First-principles data

## monoclinic HfO2 (P21/c), Lu on Hf's site next to Lu on Hf's site, charge -1, spin 1/2, about C1 symmetry, nucleus: Lu with 7 O at 2.16 to 2.29 Å, part of the defect, 2.23 Å from the atom with the most spin
PBEsol on HSE06 geometries results
remark: this charge is never the stable one; the isotropic part lacks core polarization
isotropic hyperfine constant a_iso of lutetium-175: -22.0 MHz
anisotropic ¹⁷⁵Lu hyperfine constant b (A∥ = a + 2b): 2.36 MHz